DFT results

r2SCAN ΔSCF run on amorphous phase of InGaZnO4 (270 K/ps quench), O atom (of those within 4 Å) whose 1s level changes most at an O vacancy holding one H (charge +1) (remark: not checked against measurements; a learned potential made the glass; without the cell's charged background, about 0.2 eV higher per unit of positive charge; some sites include a lasting rearrangement of the glass) finished: mean O 1s core-level binding-energy shift over 24 sites (relative to the O mean in the defect-free film) = 0.13 eV, O 1s core-level binding energy shift relative to the O average in the defect-free film (minimum over 24 sites) = -0.71 eV, O 1s core-level binding energy shift relative to the O average in the defect-free film (maximum over 24 sites) = 0.75 eV, relative O 1s binding energy (O mean in the defect-free film set to zero), mean across the 3 sites with 1 Ga + 2 Zn coordination = -0.28 eV, relative O 1s binding energy (O mean in the defect-free film set to zero), mean across the 3 sites with 2 In + 1 Ga coordination = 0.34 eV, site-averaged O 1s CLS in 2 In + 1 Ga + 1 Zn coordination (3 sites, site BE minus mean O BE in the defect-free film) = 0.27 eV
PBEsol ΔSCF on r2SCAN geometries run on monoclinic HfO2 [P21/c], Sn on Hf's site next to a vacancy of O, charge +2, on the O site with 3 Hf at 2.04 to 2.14 Å, atom: O with 3 Hf at 2.08 to 2.41 Å and 1 Sn at 2.13 Å, 2.1 Å from the defect (remark: such values missed their lab check) finished: ΔEB(O 1s) relative to the same site in the perfect lattice = 0.82 eV, O 1s core-level binding energy shift relative to the average over O sites in the perfect crystal = 1.06 eV
PBEsol ΔSCF on r2SCAN geometries run on α-quartz SiO2 [P3_221], sulfur-on-oxygen substitution adjacent to an oxygen-site vacancy, charge 0, atom: O with 2 Si at 1.61 to 1.62 Å, 3.2 Å from the defect (remark: such values missed their lab check) finished: O 1s BE shift vs. pristine crystal = 0.02 eV
r2SCAN ΔSCF run on a-InGaZnO (In:Ga:Zn = 1:1:4), O atom (neighbours Ga at 1.86 Å (which has 4 O), Ga at 1.87 Å (4 O), Zn at 1.89 Å (4 O)), defect-free, quenched sample 3 (remark: not checked against measurements; a learned potential made the glass) finished: ΔBE(O 1s) relative to the O mean in the defect-free film = 0.78 eV
HSE06 ΔSCF on r2SCAN geometries run on alpha-Al2O3 [R-3c], germanium-on-aluminum substitution adjacent to an aluminum-site vacancy, charge -2, atom: O with 3 Al at 1.76 to 1.84 Å, 2.1 Å from the defect (remark: such values missed their lab check) finished: O 1s BE shift vs. pristine crystal = -1.67 eV
LAK ΔSCF on r2SCAN geometries run on a-InGaZnO (In:Ga:Zn = 2:2:1), O atom (neighbours Zn at 1.91 Å (which has 4 O), In at 2.14 Å (6 O), In at 2.18 Å (5 O), In at 2.25 Å (6 O)), defect-free, quenched sample 1 (remark: not checked against measurements; a learned potential made the glass) finished: ΔBE(O 1s) relative to the O mean in the defect-free film = -0.54 eV
PBEsol ΔSCF on HSE06 geometries run on amorphous InGaZnO4 with an amorphous Al2O3 overlayer, O atom (bonded to 1 H at 0.97 Å, 1 Al at 1.94 Å and 1 Ga at 1.95 Å; bonded to the added H; 0.8 Å into the amorphous InGaZnO4 from the interface) at a Ga vacancy with added 2 H (charge +1; 2.0 Å into the amorphous InGaZnO4 from the interface) in a stack (remark: atoms' shifts narrowly missed their lab check; one small model of the interface; includes a wider rearrangement of the stack; a lower structure may be missing) finished: O 1s CLS vs. mean BE inside defect-free a-InGaZnO4 = 1.23 eV, O 1s core-level shift in the initial-state approximation, relative to the average for atoms inside the amorphous InGaZnO4 in the absence of the defect = -0.11 eV, total minus initial-state O 1s BE shift, both measured from the mean line inside the amorphous InGaZnO4 with the defect absent = 1.34 eV
LAK ΔSCF on r2SCAN geometries run on In-Ga-O in the amorphous phase (In:Ga at. ratio 1:2), O atom (of those within 4 Å) whose 1s level changes most at an O vacancy holding one H (charge -1; with two electrons trapped on metals) (remark: not checked against measurements; a learned potential made the glass; without the cell's charged background, about 0.2 eV higher per unit of positive charge; some sites may ionize in a larger cell; most sites are probably less stable than at charge +1) finished: mean O 1s core-level binding-energy shift over 5 sites (relative to the O mean in the defect-free film) = -0.40 eV, O 1s core-level binding energy shift relative to the O average in the defect-free film (minimum over 5 sites) = -1.13 eV, O 1s core-level binding energy shift relative to the O average in the defect-free film (maximum over 5 sites) = 0.06 eV
LAK ΔSCF on r2SCAN geometries run on TiN(001)/m-HfO2(010)/TiN(001) (+3.7 O/nm²), added O atom (bonded to 5 Ti at 2.05 to 2.29 Å; 2.3 Å into the electrode from the electrode's outer plane) at interstitial O (2.3 Å into the electrode from the electrode's outer plane) in a stack (remark: atoms' shifts narrowly missed their lab check; one small model of the interface; includes a wider rearrangement of the stack; atoms move off their sites; the shift's zero is unsure by a few tenths of an eV; includes this model's interface dipole) finished: O 1s XPS chemical shift relative to the average binding energy 3–5.5 Å from the metal electrode in defect-free monoclinic HfO2(010) = -0.23 eV
HSE06 ΔSCF run on Al-doped HfO2/SiO2 on Si(001), O atom (bonded to 2 Si at 1.63 to 1.64 Å with an angle of 119°; 2.4 Å into the amorphous SiO2 from the SiO2/HfO2 interface nearest the channel's lower face) in a stack (remark: atoms' shifts narrowly missed their lab check; one small model of the interface) finished: O 1s photoelectron peak shift in binding energy, zeroed at the mean line within the amorphous SiO2 film on the channel's upper side = 0.24 eV
r2SCAN ΔSCF run on In-Zn-O in the amorphous phase (In:Zn at. ratio 5:1), O atom (of those within 4 Å) whose 1s level changes most at an O vacancy holding one H (charge +1) (remark: not checked against measurements; a learned potential made the glass; without the cell's charged background, about 0.2 eV higher per unit of positive charge) finished: mean O 1s core-level binding-energy shift over 6 sites (relative to the O mean in the defect-free film) = 0.26 eV, O 1s core-level binding energy shift relative to the O average in the defect-free film (minimum over 6 sites) = -0.21 eV, O 1s core-level binding energy shift relative to the O average in the defect-free film (maximum over 6 sites) = 0.71 eV
HSE06 ΔSCF on r2SCAN geometries run on diamond-cubic Ge, aluminum substitutional adjacent to an oxygen interstitial, at the measured lattice, charge -1, atom: O with 1 Al at 1.69 Å and 1 Ge at 1.76 Å, part of the defect (remark: such values missed their lab check; one k-point can split like atoms by about 0.3 eV) finished: O 1s core-level shift with respect to the oxygen interstitial in the 0 charge state = -0.61 eV
HSE06 ΔSCF run on SiO2 on Si3N4 (model 2), O atom (bonded to 3 Si at 1.80 to 1.86 Å; 1.8 Å from the defect's centre; 2.1 Å into the amorphous Si3N4 from the interface) at a Si dangling bond (backed by three N) (charge +1; 2.0 Å into the amorphous Si3N4 from the interface) in a stack (remark: atoms' shifts narrowly missed their lab check; one small model of the interface) finished: O 1s core-level shift relative to the same atom in the defect-free structure = 2.18 eV
r2SCAN ΔSCF run on a-InGaZnO (In:Ga:Zn = 4:2:3), O atom (neighbours Zn at 1.95 Å (which has 4 O), Ga at 1.99 Å (5 O), In at 2.10 Å (5 O)), defect-free, quenched sample 2 (remark: not checked against measurements; a learned potential made the glass) finished: ΔBE(O 1s) relative to the O mean in the defect-free film = 0.11 eV
HSE06 ΔSCF on r2SCAN geometries run on wurtzite ZnO [P6_3mc], silver-on-zinc substitution adjacent to interstitial zinc, charge +1, atom: O with 4 Zn at 1.94 to 2.31 Å and 1 Ag at 2.12 Å, 2.1 Å from the defect (remark: such values missed their lab check) finished: O 1s BE shift vs. pristine crystal = -0.14 eV
HSE06 ΔSCF run on HfO2/Ga-terminated GaAs(001), O atom (bonded to 1 Ga at 1.77 Å and 1 Hf at 1.93 Å with an angle of 137°; 1.0 Å into the amorphous HfO2 from the interface) in a stack (remark: atoms' shifts narrowly missed their lab check; one small model of the interface) finished: ΔBE(O 1s) vs. the amorphous HfO2 interior mean = -0.82 eV
HSE06 ΔSCF on r2SCAN geometries run on amorphous In-Zn oxide (In:Zn = 1:3), O atom (neighbours Zn at 2.03 Å (which has 5 O), In at 2.04 Å (5 O), Zn at 2.05 Å (4 O), Zn at 2.11 Å (4 O); 2.87 Å from the defect) at interstitial H (charge -1; as H on metal; nearest metals Zn at 1.7 Å, Zn at 1.8 Å, In at 2.7 Å, Zn at 2.7 Å and Zn at 2.9 Å) (remark: not checked against measurements; a learned potential made the glass; usually not the lowest form at this charge; without the cell's charged background, about 0.2 eV higher per unit of positive charge) finished: ΔBE(O 1s) relative to the O mean in the defect-free film = 0.15 eV
HSE06 ΔSCF run on monoclinic HfO2(001)/amorphous SiO2 stack, O atom (bonded to 2 Hf at 1.92 to 1.95 Å with an angle of 159°; 2.7 Å from the defect's centre; 0.7 Å into the monoclinic HfO2 from the interface) at an O vacancy with added 2 H (charge 0; 1.2 Å into the monoclinic HfO2 from the interface) in a stack (remark: atoms' shifts narrowly missed their lab check; one small model of the interface) finished: O 1s BE shift vs. the mean BE inside defect-free m-HfO2 = -0.51 eV
r2SCAN ΔSCF run on HfZrO4 [Pc], aluminum-on-hafnium substitution adjacent to a hydrogen interstitial, polar orthorhombic phase, Hf and Zr in alternate (001) planes, charge 0, atom: O with 1 H at 0.98 Å, 1 Al at 1.97 Å, 1 Hf at 2.42 Å and 1 Zr at 2.43 Å, 1.0 Å from the defect (remark: such values missed their lab check) finished: ΔEB(O 1s) relative to the same site in the perfect lattice = 1.80 eV, O 1s core-level binding energy shift relative to the average over O sites in the perfect crystal = 1.58 eV, initial-state O 1s binding-energy shift with respect to the corresponding site in the pristine crystal = 1.09 eV, final-state term of the O 1s CLS (referenced to the equivalent site in the defect-free bulk) = 0.71 eV
LAK ΔSCF on r2SCAN geometries run on amorphous In-Zn oxide (In:Zn = 1:2), O atom (neighbours Zn at 2.03 Å (which has 4 O), Zn at 2.06 Å (4 O), Zn at 2.11 Å (5 O), In at 2.38 Å (6 O)), defect-free, quenched sample 1 (remark: not checked against measurements; a learned potential made the glass) finished: ΔBE(O 1s) relative to the O mean in the defect-free film = 0.11 eV
r2SCAN ΔSCF run on bixbyite In2O3 [Ia-3], fluorine-on-oxygen substitution adjacent to an oxygen-site vacancy, charge +1, atom: O with 4 In at 2.13 to 2.27 Å, 2.7 Å from the defect (remark: such values missed their lab check) finished: O 1s BE shift vs. pristine crystal = 0.43 eV, initial-state component of the oxygen 1s XPS chemical shift, referenced to the defect-free host = 0.80 eV, final-state relaxation contribution to the O 1s BE shift from the perfect-lattice value = -0.37 eV
PBEsol ΔSCF on r2SCAN+rVV10 geometries run on Ru(0001) with a quarter monolayer of atomic oxygen adsorbed at hcp hollows in a (2×2) arrangement, O atom (bonded to C, and to Ru of the surface) of intact adsorbed acetone, coverage 0.99 per nm² (remark: not checked against measurements) finished: core-level O 1s binding-energy shift (relative to O bonded to C in gaseous acetone, after adding the adsorbate-free surface's work function) = -0.59 eV
LAK ΔSCF on r2SCAN geometries run on a-InGaZnO (In:Ga:Zn = 10:1:1), O atom (neighbours In at 2.08 Å (which has 5 O), In at 2.14 Å (5 O), In at 2.20 Å (6 O); 2.54 Å from the defect) at interstitial H (charge -1; as H on metal; nearest metals In at 1.9 Å, In at 1.9 Å, In at 2.4 Å, Zn at 2.7 Å and In at 3.0 Å) (remark: not checked against measurements; a learned potential made the glass; usually not the lowest form at this charge; without the cell's charged background, about 0.2 eV higher per unit of positive charge) finished: ΔBE(O 1s) relative to the O mean in the defect-free film = -0.69 eV
HSE06 ΔSCF on r2SCAN+rVV10 geometries run on OH-covered 4H-SiC (0001) face (one OH per topmost silicon atom), O atom (in ClMoO2; bonded to Mo; accepting an H bond from O; one of 2 alike) of the adsorbed product of the step O-H* + MoO2Cl2 → O-MoO2Cl* + HCl, coverage 1.02 per nm² (remark: not checked against measurements; an idealized termination; the product may have lower forms; less sure, as electrons probably drifted into a level that the hole pulls down) finished: chemical shift ΔEb of the oxygen 1s binding energy relative to oxygen bonded to molybdenum in MoO2Cl2 vapour = -3.00 eV